First-principles data

Formula, Space group, System, measured, Functional, Remark, Result
CH3GeNO, Pnma, -, -, HSE06+D3, -, theoretical energy gap 6.56 eV
Mn3Sn2, Pnma, sheared by +3.6% between the [100] and [010] axes, -, PBEsol+DMFT, -, maximum PM-phase persistent d-shell moment 2.763 μB; maximum equal-time d-shell moment 3.114 μB
CuPt6Sb, I4/mmm, -, -, DFT (LDA), -, average DOS within approximately ±0.4 eV of the Fermi level 0.752 states/eV per atom
alpha-CF4, C2/c, at 2 GPa, -, r²SCAN+D4, doubtful, reciprocal of the direction-averaged inverse hole effective mass 6.903 m_e
PbSe, Cmcm, -, "PbSe (clausthalite, Fm-3m): density 8.1 g/cm³ (288 K)", r²SCAN+rVV10, -, a-axis length 4.282 Å; b 12.02 Å; length of lattice vector c 4.439 Å; mass density 8.322 g/cm³; average distance from each atom to its closest neighbor 2.814 Å
Ca2Co2Cu, Immm, spins parallel, -, DFT-r2SCAN, doubtful, total magnetic moment per atom 0.43 Bohr magnetons per atom
Ir5Ni7, P3m1, -, -, DFT-r2SCAN, -, average DOS within approximately ±0.4 eV of the Fermi level 1.248 states/eV per atom; degree of spin polarisation around EF -40.82 %; largest single-site spin moment (m_max) 0.906 μB
PdPt2Ta, Pmmn, "(001) biaxial strain, ε∥ = +1.6%, ε⊥ = 0", -, MS-B86bl, -, average DOS within approximately ±0.2 eV of the Fermi level 0.462 states/eV per atom
AgI4Li2Na, Aem2, -, -, DFT (LDA), doubtful: it includes the strain energy of another functional's geometry, heat of formation -1.19 eV atom⁻¹
BiCl6Cr, C2, 120° spiral spin structure, -, rVV10, -, largest single-site spin moment (m_max) 2.618 μB; energy relative to the ferromagnetically initialized state -1.757 meV per Cr atom
Pd4RhSc5, P4/mmm, (100)-plane biaxial strain: +2%, -, DFT-HSE06, -, average DOS within approximately ±0.2 eV of the Fermi level 0.389 states/eV per atom
CuIn5Pd4, P3m1, "(0001) biaxial strain, ε∥ = +2%, ε⊥ = 0", -, DFT-PBEsol, -, average DOS within approximately ±0.2 eV of the Fermi level 0.445 states/eV per atom; strain energy 7.480 meV per atom; avg. in-plane stress (+ = tension) 3.241 GPa
CaSrTe4, P4/nbm, -, -, LAK, doubtful: it includes the strain energy of another functional's geometry, heat of formation -1.15 eV atom⁻¹
Ba2PtNi3, R-3m, +2% uniaxial strain along [0001], -, PET-OMat-S (machine-learned potential), -, strain energy 2.109 meV per atom; uniaxial tensile stress (negative in compression) 1.719 GPa
Cd5HgS4Se2, P3m1, -, -, Stillinger-Weber (force field), -, elastic tensor component C44 31.50 GPa; Voigt-Reuss-Hill Poisson ratio ν_VRH 0.256; aggregate compressional wave velocity VP 4.326 km/s; polycrystalline transverse sound velocity 2.478 km/s; Debye temperature ΘD from the average sound velocity 277.4 K
GaPu, P4/mmm, -, -, DFT-PBEsol, not the ground state, V/N 19.8 Å³ per atom
MnRh5Cu2, I4/mmm, -, -, DFT-HSE06, -, heat of formation -0.07 eV atom⁻¹
SSe4TeZn6, C222, -, -, SevenNet-l3i5 (machine-learned potential), -, V/N 24.0 Å³ per atom
HfN6Y5, C2/m, -, -, AM05, doubtful: it includes the strain energy of another functional's geometry, heat of formation -2.05 eV atom⁻¹
Nb3Ru4In, R-3m, -, -, DFT-PBEsol, without LO-TO splitting, top zone-centre optical mode 214 cm⁻¹
AsCsN2Zn4, P4/mmm, -, -, DFT-PBEsol, -, V/N 17.1 Å³ per atom
CoNi5, C2/m, "(001) biaxial strain, ε∥ = +2%, ε⊥ = 0", -, optB88-vdW, -, total magnetic moment per atom 0.80 Bohr magnetons per atom
AlHgScSe2Te2, C2, -, -, GW (G₀W₀@r²SCAN), -, theoretical Eg^dir 2.234 eV
Cd2Ti2SnO8, C2/m, -, -, DFT-PBEsol, without LO-TO splitting, top zone-centre optical mode 668 cm⁻¹
CI2Se4, Pna2_1, at 2 gigapascals, -, HISS, -, theoretical energy gap 2.47 eV
MoSnO2, P3m1, -, -, r²SCAN+rVV10, -, 589 nm reflectivity 83.68 %; real refractive index (589 nm) 0.846; optical constant k at λ = 589 nm 4.163; real refractive index (193 nm) 1.954; optical constant k at λ = 193 nm 1.167
Au4BiIn2Sb, Cmme, -, -, PET-MAD-S 1.6 (machine-learned potential), -, V/N 23.5 Å³ per atom
LiLuNiPb, F-43m, (001)-plane biaxial strain: +1%, -, DFT-HSE06, doubtful, CBM effective mass 0.49 m_e
Al5GaNi6, Cmmm, -, -, DFT-PBEsol, -, V/N 11.7 Å³ per atom
CCl2F3I, Cmce, uniaxially strained by +1.2% along [001], -, HSE06+D3(BJ), doubtful: the result may have an error that comes from the set-up or the analysis, CBM effective mass 3.32 m_e
Ta7W, C2/m, -, -, DFT-PBEsol, -, V/N 17.4 Å³ per atom
MgHgZn4Te6, P3m1, -, -, DFT-r2SCAN, -, theoretical Eg^dir 0.986 eV